Task: estimate the transition-state theory on r2SCAN+rVV10 result for a single Zn adatom on bare AlN(10-10) (remark: this method missed its lab check on barriers).
Answer: Γ_hop per path in the easiest direction at 25 °C 100000 s⁻¹, Γ_hop per path in the easiest direction at 100 °C 3.7e+06 s⁻¹, Γ_hop per path in the easiest direction at 250 °C 2.2e+08 s⁻¹ and Γ_hop per path in the easiest direction at 400 °C 2.1e+09 s⁻¹

Task: estimate the HSE06 on r2SCAN+rVV10 geometries result for HfO2 in the tetragonal P42/nmc phase with 6.25% lanthanum and 6.25% niobium substitution on the cation sublattice (clamped to the polar phase's (001) plane at -2% biaxial strain, in its own lowest orientation, one quasi-random Hf28La2Nb2O64 cell) (remark: the same calculation in r2SCAN+rVV10 missed its lab check; the tetragonal cell is distorted, and is tetragonal only on average).
Answer: energy relative to the polar o-phase (Pca2_1) film 2.0 meV per formula unit

Task: estimate the transition-state theory on RPBE//r2SCAN+rVV10 result for the reaction AsH3(g) → AsH2* + H* (dissociative adsorption; AsH2 goes to the In atom and H to the Sb atom) at two bonded surface atoms (bare In and bare Sb) on InSb(110) clean surface (1.80 nm² cell) (remark: r2SCAN+rVV10 missed its lab check on barriers).
Answer: log10 r (r in s⁻¹ per free site), from the gas phase at 1 Torr and 300 °C -6.7, log10 r (r in s⁻¹ per free site), from the gas phase at 1 Torr and 400 °C -5.2 and log10 r (r in s⁻¹ per free site), from the gas phase at 1 Torr and 500 °C -4.1

Q: What does HSE06 on r2SCAN geometries give for an O atom (bonded to 2 In and 1 Zn at 1.94 to 2.31 Å) in a-InZnO (In:Zn = 2:1) (defect-free, quenched sample 3) (remark: such values missed their lab check; a learned potential made the glass)?
A: The ¹⁷O quadrupole coupling constant (C_Q) is 5.17 MHz.

Task: estimate the RPBE on r2SCAN+rVV10 geometries result for a shorted capacitor of tetragonal (P42/nmc) Hf0.5Zr0.5O2 (100) between RuAl(110) electrodes (8 cation planes thick, ordered alloy, clamped to the polar phase's lattice, pseudocubic indices, fourfold axis in the plane along the polar phase's long axis, CsCl-type RuAl strained to fit the film, abrupt single-domain model) (remark: not checked against measurements).
Answer: electric field across the film thickness (magnitude) 0.1 MV/cm

Task: estimate the hybrid DFT (HSE06) result for a Sc dopant on a Hf site adjacent to a N dopant on an O site in HZO (HfZrO4) [Pc] (an ordered alloy, in its lowest form at each charge) (remark: not checked against measurements).
Answer: trace of the relaxation volume tensor for q = +1, EF at the VBM 4.6 Å3 and defect relaxation volume in charge state +1 at EF = E_CBM 6.3 Å3

Task: estimate the r2SCAN + T-matrix and Boltzmann transport result for Co on Si's site in 3C-SiC [F-43m] (neutral, 1 unpaired electron) (remark: this method missed its lab check; leaves out scattering by the defect's spin or reorientation; rough, as its spin state depends on the k-points; rough, as a distortion around the defect is nearly unstable).
Answer: number density of defects degrading the 300 K lattice thermal conductivity by 10% 2.3e+17 cm^-3 and number density of defects degrading the 300 K lattice thermal conductivity by 50% 1e+19 cm^-3

Q: What does HSEsol give for a Tc dopant on a Zn site in zinc oxide (ZnO) (in its lowest form at each charge) (remark: the spin is unsure; not checked against measurements)?
A: The (2+/1+) defect level above the top of the valence band is 2.01 eV, the pressure coefficient of ε(+2/+1) − EV is -3 meV/GPa and the pressure coefficient of the (+2/+1) transition level relative to the conduction band, as depth below the CBM is 18 meV/GPa.

Task: estimate the PBEsol on rescaled r2SCAN geometries result for a freestanding (100) thin film (t = 0.74 nm) of dinickel silicide (Ni2Si) [Pnma] (18 atomic layers, both faces Ni-terminated and cut 0.63 Å above the next Ni layer) (remark: not checked against measurements).
Answer: excess energy with respect to bulk at 0 K 0.383 eV/atom and surface excess energy based on nominal area at 0 K 2.13 J/m2

Task: estimate the hybrid DFT (HSE06) result for Hf on La's site next to interstitial O in hexagonal La2O3 [P-3m1] (charge +2, spin 1/2, about C1 symmetry, nucleus: O with 1 O at 2.43 Å and 5 La at 2.65 to 2.77 Å, with the most spin).
Answer: isotropic ¹⁷O HFCC -59.6 MHz, ¹⁷O anisotropic HFCC A_aniso (A∥ = A_iso + 2A_aniso) -107 MHz, ¹⁷O quadrupolar coupling constant CQ -12.4 MHz, asymmetry of the EFG tensor 0.04, spin density integrated over the atom's Voronoi cell 0.720 electrons and Ns↑ − Ns↓ in the atom's PAW sphere 0.013 electrons

Task: estimate the rev-vdW-DF2//r2SCAN+rVV10 result for the etch step (*Si)2(*SiF)SiF + H2O(g) → (*Si)2SiF(OH) + *SiHF (H2O breaking the Si-Si dimer bond) on Si(100)-2×1 with the dangling bond of every dimer atom saturated by one F (1.18 nm² cell) (remark: not checked against measurements).
Answer: energy of adsorption before reaction (negative = favourable) -0.55 eV

Q: What does rev-vdW-DF2//r2SCAN+rVV10 give for H2O2 adsorbed on the clean GaN(10-10) surface (coverage 1.01 per nm², reacted: split into O2H (on Ga) and H (on N), 1 O-H bond opened) (remark: not checked against measurements; other products may be lower)?
A: The reactive chemisorption energy, gas-phase reference (negative = exothermic) is -2.69 eV.

Task: estimate the RPBE on r2SCAN geometries result for Zn diffusing by the vacancy mechanism in platinum dialuminide (PtAl2) [Fm-3m] (on Al's site, paired with a vacancy of Al, rich limits set by the pure elements or spontaneous vacancies, ignoring other compounds) (remark: the same calculation in r2SCAN missed its lab check; diffusion in real samples may be far faster).
Answer: Ea for diffusion, equilibrium cv, Pt-rich 1.67 eV and Ea for diffusion, equilibrium cv, Al-rich 2.99 eV

Q: What does DFT (r2SCAN) give for O at the Σ19 (116)[1-10] symmetric tilt grain boundary in bcc W (most stable interstitial site, one solute atom per 0.62 nm²) (remark: this method missed its lab check)?
A: The solute trapping energy relative to an interstitial site in bulk W, negative if trapped is -3.62 eV.

Task: estimate the HISS result for V_O near the orthorhombic HfO2(100)/amorphous Al2O3 interface (0.1 Å into the orthorhombic HfO2 from interface 2, at a site bonded to 1 Al + 2 Hf) (remark: one site in one model; the same calculation in HSE06 missed its lab check).
Answer: ε(+2/0) above the valence band of orthorhombic-phase HfO2 5.00 eV

Task: estimate the RPBE//rev-vdW-DF2 result for CH2CHCHCH2 on the Al-terminated (10-11) surface of Ni2Al3 (remark: the same calculation in rev-vdW-DF2 missed its lab check).
Answer: E_ads (negative if bound) -1.70 eV and formation energy (reference species: CH4(g), H2(g)) 3.37 eV

Q: What does DFT (r2SCAN) give for an H atom (of a hydroxyl; nearest O at 0.973 and 2.02 Å; its O has In at 2.10 Å (which has 6 O), In at 2.27 Å (6 O), In at 2.48 Å (7 O)) at interstitial H (charge +1; as a hydroxyl; nearest metals In at 2.4 Å, In at 2.4 Å, In at 2.5 Å, In at 2.7 Å and In at 3.5 Å) in amorphous In2O3 (remark: such values missed their lab check, which had only other elements; a learned potential made the glass; the structure isn't a minimum in HSE06)?
A: The quadrupolar coupling C_Q(²H) is 0.272 MHz and the asymmetry ηQ of the quadrupole coupling tensor is 0.04.

Q: What does ωB97X-D3(BJ) give for the transition state of the gas-phase protolysis Pt(CH3)3Cp + CH3CH2OH → Pt(CH3CH2O)(CH3)2Cp + CH4 (singlet path)?
A: The absolute value of the imaginary frequency is 1315 cm⁻¹ and the sum of Hirshfeld charges on the atoms of the first reactant is 0.19 e.

Q: What does hybrid DFT (HSE06) give for a Ti dopant on a Zr site adjacent to a C dopant on an O site in monoclinic zirconia (charge +1, spin 1/2, on the O site with 3 Zr at a mean 2.09 Å, about C1 symmetry, nucleus: O with 1 C at 1.37 Å, 1 Ti at 2.06 Å and 2 Zr at 2.38 to 2.61 Å, 1.37 Å from the atom with the most spin) (remark: this charge is never the stable one)?
A: The p-projected spin magnetization within the atom's PAW sphere is 0.084 electrons.

Q: What does a mean-field microkinetic model on r2SCAN+rVV10//rev-vdW-DF2 (worse than guessing on published processes) give for thermal ALD of NiSi on Ni/Si-terminated NiSi(010) (axes b < a < c) from Ni(acac)2, then SiCl4, then H2 (doses: 10 Pa for 2 s then 100 Pa for 10 s then 100 Pa for 10 s, with 5 s purges, acac: acetylacetonate) (remark: this model missed its lab check; the precursor already loosens a ligand as it lands; the model has no sink for the precursor's carbon, so any that stays limits growth; saturation is unsure, as dense layers rebuild the surface; no growth of NiSi, with solid SiO2 favoured; that may be false, as this functional puts deposition too far uphill)?
A: The net growth per cycle (GPC) of Ni at 100 °C is 0.00 atoms/nm², the net growth per cycle (GPC) of Si at 100 °C is 0.00 atoms/nm², the net growth per cycle (GPC) of Ni at 200 °C is 0.00 atoms/nm², the net growth per cycle (GPC) of Si at 200 °C is 0.00 atoms/nm², the net growth per cycle (GPC) of Ni at 300 °C is 0.00 atoms/nm² and the net growth per cycle (GPC) of Si at 300 °C is 0.00 atoms/nm².

Task: estimate the PBEsol on HSE06 geometries result for an Y dopant on a Hf site adjacent to a La dopant on a Hf site in baddeleyite-type hafnium oxide (charge -1, spin 1/2, about C1 symmetry, nucleus: O with 1 Hf at 2.06 Å, 1 O at 2.13 Å, 1 Y at 2.17 Å and 1 La at 2.30 Å, with the most spin) (remark: this charge is never the stable one).
Answer: isotropic ¹⁷O HFCC -33.5 MHz, ¹⁷O anisotropic HFCC A_aniso (A∥ = A_iso + 2A_aniso) -71.5 MHz, ¹⁷O quadrupolar coupling constant CQ -7.28 MHz and spin density integrated over the atom's Voronoi cell 0.447 electrons

Task: estimate the DFT (r2SCAN) result for an O atom (bonded to 3 In and 1 Ga; 2.48 Å from the defect) at interstitial H (charge -1; as H on metal; nearest metals Ga at 1.5 Å, In at 2.0 Å, In at 2.8 Å, Ga at 3.1 Å and In at 3.5 Å) in a-InGaO (In:Ga = 1:1) (remark: such values missed their lab check; a learned potential made the glass; usually not the lowest form at this charge).
Answer: ¹⁷O quadrupole coupling constant (C_Q) -2.52 MHz and asymmetry ηQ of the quadrupole coupling tensor 0.85

Task: estimate the HISS result for a near-interface interstitial H atom in the HfO2-on-GaN(0001) stack (5.1 Å into the GaN from interface 2, the N face, (000-1), of GaN against HfO2, bonded to 1 N at charge +1, bonded to 3 Ga at charge -1) (remark: one site in one model; the same calculation in HSE06 missed its lab check).
Answer: E(+1/-1) − EV, with EV of GaN 3.57 eV

Task: estimate the rev-vdW-DF2 result for the reaction Rh(hfac)(CO)2* → Rh(hfac)(CO)* + CO* on Rh(211) precovered with 10.1 H per nm² (1.78 nm² cell, hfac: hexafluoroacetylacetonate).
Answer: Rh-C bond length in the transition state (breaking bond) 2.54 Å, ν‡ (magnitude of the imaginary frequency, fixed slab) 80 cm⁻¹, Q_ads^TS (Bader, net) -1.06 e and change in forward activation energy on including zero-point energy -0.01 eV